ωB97M(2)//PBE0-D3(BJ) run on gas-phase reaction Zn(C2H5)(acac) → ZnH(acac) + C2H4, acac: acetylacetonate (remark: the same calculation in ωB97M-V missed its lab check on main-group barriers) finished: single-step activation enthalpy at 298 K = 199.2 kJ/mol
ωB97M-V//PBE0-D3(BJ) run on gas-phase reaction ZrCl4 + HF → ZrFCl3 + HCl (remark: not checked against measurements; the reactants first form a complex; the barrier from the reactants' complex may be much higher) finished: enthalpy of activation at 298 K (one step, relative to separated reactants) = -2.3 kJ/mol, ΔG‡ (298 K, 1 bar), one step, relative to separated reactants = 36 kJ/mol, ΔG‡ (500 K, 1 bar), one step, relative to separated reactants = 62 kJ/mol, ΔG‡ (700 K, 1 bar), one step, relative to separated reactants = 89 kJ/mol
r2SCAN-D4//ωB97X-D3(BJ) run on gas-phase abstraction Ru(EtCp)(dmpd) + OH → Ru(cyclo[C(CH2CH2)CHCHCHCH])(dmpd) + H2O, dmpd: 2,4-dimethylpentadienyl (remark: the same calculation in ωB97M-V missed its lab check on activation energies; the saddle lies below the separated products) finished: activation enthalpy at 298 K relative to the separated reactants on the doublet surface = -44.8 kJ/mol
CCSD(T)//PBE0-D3(BJ) run on gas-phase reaction AsH2(NEtMe) → AsH + HNEtMe (remark: not checked against measurements; the products need a change of spin) finished: single-step enthalpy barrier at 298 K = 169.6 kJ/mol
ωB97M-V//PBE0-D3(BJ) run on gas-phase reaction TiCp2Me2 + HF → TiCpMe2F + CpH (remark: not checked against measurements; the barrier from the reactants' complex may be much higher) finished: enthalpy of activation at 298 K (one step, relative to separated reactants) = 69.1 kJ/mol, ΔG‡ (298 K, 1 bar), one step, relative to separated reactants = 109 kJ/mol, ΔG‡ (500 K, 1 bar), one step, relative to separated reactants = 137 kJ/mol, ΔG‡ (700 K, 1 bar), one step, relative to separated reactants = 165 kJ/mol
CCSD(T)//PBE0-D3(BJ) run on gas-phase reaction MoI4 + H2 → MoHI3 + HI (remark: not checked against measurements; oxidative addition wasn't searched) finished: enthalpy of activation at 298 K (one step, relative to separated reactants) = 125.2 kJ/mol
r2SCAN-D4//ωB97X-D3(BJ) run on reaction of SiCl(CH3)3 with CH3OH to form SiCl(CH3)2(OCH3) and CH4 in the gas phase (remark: the same calculation in ωB97M-V missed its lab check on activation energies) finished: activation enthalpy ΔH‡ at 298 K for the singlet pathway from isolated reactants = 145.4 kJ/mol
ωB97M-V//PBE0-D3(BJ) run on gas-phase reaction Ti(OiPr)4 + NH3 → Ti(NH2)(OiPr)3 + iPrOH (remark: not checked against measurements; the saddle lies below the separated products; the barrier from the reactants' complex may be much higher) finished: enthalpy of activation at 298 K (one step, relative to separated reactants) = 55.7 kJ/mol, ΔG‡ (298 K, 1 bar), one step, relative to separated reactants = 102 kJ/mol, ΔG‡ (500 K, 1 bar), one step, relative to separated reactants = 134 kJ/mol, ΔG‡ (700 K, 1 bar), one step, relative to separated reactants = 164 kJ/mol
r2SCAN-D4//ωB97X-D3(BJ) run on the gas-phase addition MoO2F2 + Si2H6 → MoO(SiH3O)(SiH3)F2 (remark: not checked against measurements) finished: activation enthalpy ΔH‡ at 298 K for the singlet pathway from isolated reactants = 106.2 kJ/mol
PBE0-D3(BJ) run on the gas-phase reaction TiCp2Cl2 + HF → TiCpFCl2 + CpH (remark: not checked against measurements; the barrier from the reactants' complex may be much higher) finished: enthalpy of activation at 298 K (one step, relative to separated reactants) = 120.7 kJ/mol, entropy of the transition state relative to the separated reactants at 298 K and 1 bar, single step = -139 J/(mol K)
PBE0-D3(BJ) run on gas-phase reaction Hf(iBu)Cl3 → HfHCl3 + Me2C=CH2 (remark: not checked against measurements; the saddle lies below the separated products) finished: single-step enthalpy barrier at 298 K = 103.0 kJ/mol, activation entropy ΔS‡ at T = 298 K and p = 1 bar for a single step = -9 J/(mol K)
PW6B95-D3(BJ)//ωB97X-D3(BJ) run on gas-phase reaction Ru(tmm)(CO)2 + Si(NH2)(OSiH3)3 → RuH(NHSi(OSiH3)3)(tmm)(CO)2, second reactant: a molecular model of an amino group on oxide; surface modeled: silicon oxynitride; tmm: trimethylenemethane (remark: not checked against measurements) finished: ΔH‡ (298 K, triplet path, vs. separated reactants) = 208.3 kJ/mol
ωB97M-V//PBE0-D3(BJ) run on gas-phase reaction Ti(OEt)4 → TiH(OEt)3 + MeCHO (remark: not checked against measurements; the saddle lies below the separated products) finished: single-step enthalpy barrier at 298 K = 199.3 kJ/mol, one-step activation free energy at 298 K and 1 bar = 203 kJ/mol, one-step activation free energy at 500 K and 1 bar = 203 kJ/mol, one-step activation free energy at 700 K and 1 bar = 203 kJ/mol
r2SCAN-D4//PBE0-D3(BJ) run on the gas-phase reaction AlH3(NEtMe2) + HF → AlH2F(NEtMe2) + H2 (remark: not checked against measurements; the reactants first form a complex; the barrier from the reactants' complex may be much higher) finished: enthalpy of activation at 298 K (one step, relative to separated reactants) = -18.5 kJ/mol
r2SCAN-D4//ωB97X-D3(BJ) run on homogeneous gas reaction in which SiHCl3 and SiH2I2 swap ligands to yield SiCl3I and SiH3I (remark: not checked against measurements) finished: activation enthalpy ΔH‡ at 298 K for the singlet pathway from isolated reactants = 182.0 kJ/mol
CCSD(T)//PBE0-D3(BJ) run on gas-phase reaction Ge2H6 → GeH(GeH3) + H2 (remark: the same calculation in ωB97M-V missed its lab check) finished: single-step enthalpy barrier at 298 K = 188.5 kJ/mol
CCSD(T)//ωB97M-V run on gas-phase reaction Ti(nBu)(NMe2)3 → TiH(NMe2)3 + C4H8, C4H8: 1-butene (remark: not checked against measurements) finished: single-step enthalpy barrier at 298 K = 145.7 kJ/mol
PBE0-D3(BJ)//ωB97X-D3(BJ) run on the gas-phase addition WOF4 + HI → W(OH)F4I (remark: not checked against measurements) finished: activation enthalpy ΔH‡ at 298 K for the singlet pathway from isolated reactants = 83.0 kJ/mol
PBE0-D3(BJ) run on the gas-phase reaction SnH3F → SnH2 + HF (remark: not checked against measurements) finished: single-step enthalpy barrier at 298 K = 202.1 kJ/mol, activation entropy ΔS‡ at T = 298 K and p = 1 bar for a single step = 12 J/(mol K)
r2SCAN-D4//PBE0-D3(BJ) run on the gas-phase reaction Ti(tBu)4 → TiH(tBu)3 + Me2C=CH2 (remark: not checked against measurements) finished: single-step enthalpy barrier at 298 K = 163.6 kJ/mol
CCSD(T)//PBE0-D3(BJ) run on gas-phase reaction AsH2(tBu) + NH3 → AsH(tBu)(NH2) + H2 (remark: not checked against measurements; the barrier from the reactants' complex may be much higher) finished: enthalpy of activation at 298 K (one step, relative to separated reactants) = 237.9 kJ/mol
ωB97M-V//ωB97X-D3(BJ) run on reaction of Ni(CH2CHCH2)2 with CH3OH to form Ni(CH2CHCH2)(CH3O) and CH3CHCH2 in the gas phase (remark: this method missed its lab check on activation energies; the saddle lies below the separated products; part of the path wasn't followed, so the barrier may be higher) finished: activation enthalpy ΔH‡ at 298 K for the singlet pathway from isolated reactants = 49.5 kJ/mol
ωB97M(2)//PBE0-D3(BJ) run on the gas-phase reaction S(NEt2)2 → SH(NEt2) + EtN=CHMe (remark: not checked against measurements) finished: single-step enthalpy barrier at 298 K = 217.8 kJ/mol
r2SCAN-D4//ωB97X-D3(BJ) run on reaction of SiH2Cl2 with HN(CH3)2 to form SiH2ClN(CH3)2 and HCl in the gas phase (remark: the same calculation in ωB97M-V missed its lab check on activation energies; the saddle lies below the separated products) finished: activation enthalpy ΔH‡ at 298 K for the singlet pathway from isolated reactants = -9.1 kJ/mol
PBE0-D3(BJ)//ωB97X-D3(BJ) run on abstraction reaction TiCl4 + SiCl3 → TiCl3 + SiCl4 in the gas phase (remark: the same calculation in ωB97M-V missed its lab check on activation energies) finished: activation enthalpy at 298 K relative to the separated reactants on the doublet surface = -9.4 kJ/mol
ωB97M-V//PBE0-D3(BJ) run on gas-phase reaction Te(NiPr2)2 → TeH(NiPr2) + iPrN=CMe2 (remark: not checked against measurements; unsure, as CCSD(T) disagrees) finished: single-step enthalpy barrier at 298 K = 204.3 kJ/mol, one-step activation free energy at 298 K and 1 bar = 206 kJ/mol, one-step activation free energy at 500 K and 1 bar = 206 kJ/mol, one-step activation free energy at 700 K and 1 bar = 206 kJ/mol
ωB97M-V//ωB97X-D3(BJ) run on gas-phase protolysis Rh(acac)3 + HI → Rh(acac)2I + Hacac, Hacac: acetylacetone (enol), acac: acetylacetonate (remark: this method missed its lab check on activation energies) finished: activation enthalpy ΔH‡ at 298 K for the singlet pathway from isolated reactants = 72.8 kJ/mol
PBE0-D3(BJ) run on gas-phase reaction Pb(OiPr)2 → Pb(OH)(OiPr) + propene (remark: not checked against measurements) finished: single-step enthalpy barrier at 298 K = 242.7 kJ/mol, activation entropy ΔS‡ at T = 298 K and p = 1 bar for a single step = 0 J/(mol K)
ωB97M-V//PBE0-D3(BJ) run on gas-phase reaction Si(OMe)4 + H2O → Si(OH)(OMe)3 + MeOH (remark: not checked against measurements; the barrier from the reactants' complex may be much higher) finished: enthalpy of activation at 298 K (one step, relative to separated reactants) = 86.7 kJ/mol, ΔG‡ (298 K, 1 bar), one step, relative to separated reactants = 137 kJ/mol, ΔG‡ (500 K, 1 bar), one step, relative to separated reactants = 170 kJ/mol, ΔG‡ (700 K, 1 bar), one step, relative to separated reactants = 201 kJ/mol
r2SCAN-D4//PBE0-D3(BJ) run on gas-phase reaction InMe2(NHtBu) → InMe2(NH2) + Me2C=CH2 (remark: not checked against measurements) finished: single-step enthalpy barrier at 298 K = 258.2 kJ/mol
ωB97M-V//PBE0-D3(BJ) run on gas-phase reaction SiBr4 + HF → SiFBr3 + HBr (remark: not checked against measurements; the barrier from the reactants' complex may be much higher) finished: enthalpy of activation at 298 K (one step, relative to separated reactants) = 122.0 kJ/mol, ΔG‡ (298 K, 1 bar), one step, relative to separated reactants = 159 kJ/mol, ΔG‡ (500 K, 1 bar), one step, relative to separated reactants = 184 kJ/mol, ΔG‡ (700 K, 1 bar), one step, relative to separated reactants = 210 kJ/mol
ωB97M-V//ωB97X-D3(BJ) run on gas-phase oxidative addition Ru(Me-amd)2(CO) + NH3 → RuH(Me-amd)2(NH2)(CO), Me-amd: N,N'-dimethylacetamidinate (remark: this method missed its lab check on activation energies) finished: activation enthalpy ΔH‡ at 298 K for the singlet pathway from isolated reactants = 89.0 kJ/mol